Calculated properties

F6HfMg (space group P-31c) by DFT (PBEsol) => volume 13.7 Å³/atom
C4Cl6 (space group C2/m) by vdW-DF3-opt1 => volume 23.2 Å³/atom
Zr5Sn4 (space group P63/mcm) by r2SCAN meta-GGA => volume 22.3 Å³/atom
C2H4S2 (space group Pna21), at 4.5 GPa by r2SCAN+D3(BJ) => volume 10.7 Å³/atom
AsBiGa2 (space group I-42d), at 1.5 GPa by SCAN => volume 26.2 Å³/atom
MoNb4Ti (space group F-43m) by HSE06 hybrid DFT => volume 17.9 Å³/atom
Cs3FH2 (space group Cmcm) by SOGGA11 => volume 43.9 Å³/atom
BaNiPdP4 (space group I-4m2), -1% uniaxial strain along [100] by r2SCAN meta-GGA => volume 18.7 Å³/atom